Simulation summary

Task: estimate the r²SCAN result for dysprosium copper arsenide (DyCuAs₂) (space group P4/nmm, tetragonal).
Answer: wavelength (dip in reflectance) 480 nm and reflectance (dip in reflectance) 38 %

Q: What does r²SCAN give for LaZnAl (space group Pnma)?
A: The wavelength (dip in reflectance) is 660 nm and the reflectance (dip in reflectance) is 57 %.

Q: What does r²SCAN give for the Y-Rh-Au compound YRhAu₂ (space group P4/mmm, tetragonal)?
A: The wavelength (dip in reflectance) is 530 nm and the reflectance (dip in reflectance) is 54 %.

Q: What does r²SCAN give for the Cu-Ag-Zn compound Cu₄AgZn₅ (space group P4/mmm, tetragonal)?
A: The wavelength (dip in reflectance) is 500 nm and the reflectance (dip in reflectance) is 34 %.

Task: estimate the r²SCAN+rVV10 result for Ba2GaSbAs (space group P21/m).
Answer: wavelength (dip in reflectance) 610 nm and reflectance (dip in reflectance) 29 %

Q: What does r²SCAN give for lanthanum platinum tin hydride (LaPtSnH₂) (space group P6₃/mmc, hexagonal)?
A: The wavelength (dip in reflectance) is 710 nm and the reflectance (dip in reflectance) is 34 %.

Task: estimate the r²SCAN result for zinc scandium nitride (ZnSc₃N₂) (space group P6₃/mmc, hexagonal).
Answer: wavelength (dip in reflectance) 550 nm and reflectance (dip in reflectance) 25 %

Q: What does r²SCAN give for the Mg-Zr-Ir compound MgZr₂Ir₂ (space group P4/mbm, tetragonal)?
A: The wavelength (dip in reflectance) is 610 nm and the reflectance (dip in reflectance) is 46 %.

Task: estimate the r²SCAN result for ruthenium iridium boride (RuIrB₂) (space group P6̄m2, hexagonal).
Answer: wavelength (dip in reflectance) 410 nm and reflectance (dip in reflectance) 37 %

Q: What does r²SCAN+rVV10 give for tin tantalum niobium telluride (Sn₂TaNbTe₄) (space group P6̄m2, hexagonal)?
A: The wavelength (dip in reflectance) is 420 nm and the reflectance (dip in reflectance) is 40 %.

Task: estimate the r²SCAN result for scandium magnesium manganese carbide (Sc₂MgMnC) (space group P4/mmm, tetragonal).
Answer: wavelength (dip in reflectance) 700 nm and reflectance (dip in reflectance) 46 %

Task: estimate the r²SCAN result for SrCaAgGe (space group F-43m).
Answer: wavelength (dip in reflectance) 510 nm and reflectance (dip in reflectance) 49 %